First-principles data

According to GGA-PBE, cubic O2Ti (Fm-3m) (on the lattice of ZrO2) has a mean distance to the closest neighbouring atom of 2.209 Å and an average of the 8 shortest interatomic distances from the Ti site of 2.209 Å.
At the GGA-PBEsol level, Ba2TiSnO6 (Amm2) (+1.6% uniaxial strain along [001]) shows an electron effective mass of 0.45 m₀.
At the TPSS level, rhombohedral As3LuW (R-3c) (remark: doubtful: it includes the strain energy of another functional's geometry) shows a heat of formation of -0.18 eV per atom.
At the r²SCAN level, monoclinic AsIn2N (Cm) shows a density of 6.197 g/cm3, a mean distance to the closest neighbouring atom of 2.325 Å, a lattice parameter a of 14.53 Å, a b lattice parameter of 3.899 Å, a lattice parameter c of 9.374 Å and a cell angle beta (conventional cell) of 105.4 deg.
According to GGA-PBE, tetragonal Co2Ir (I4/mmm) (at 5 GPa) has a density of states within about 0.4 eV of the Fermi energy of 1.301 states/eV per atom and a maximum site-projected spin moment of 1.470 μ_B.
At the PBE+D3 level, MgHgI4 (P-4m2) shows a VRH shear modulus G of 4.94 GPa, an isotropic Young's modulus in the Voigt–Reuss–Hill (VRH) scheme of 13.25 GPa, an elastic stiffness coefficient c11 of 32.39 GPa, an elastic stiffness coefficient c12 of 3.07 GPa and an elastic stiffness coefficient c13 of 10.04 GPa.
At the GGA-PBE level, trigonal BGaN4Y2 (P3m1) (at 3 GPa) shows a calculated smallest direct gap of 1.069 eV.
According to CHGNet 0.3.0 (machine-learned potential), orthorhombic O3VY (Imma) has a VRH shear modulus G of 31.54 GPa, an isotropic Young's modulus in the Voigt–Reuss–Hill (VRH) scheme of 88.18 GPa, a Poisson's ratio (Hill) of 0.398, a longitudinal acoustic velocity (polycrystalline average) of 5.947 km/s, a polycrystalline shear wave velocity of 2.451 km/s and a Debye characteristic temperature from elastic data of 361.9 K.